Simulation summary

Compound; Symmetry; System; Functional; V/N [Å3/atom]
BiIn4; P-3m1; +1.6% uniaxial strain along [1-100]; DFT-HSE06; 28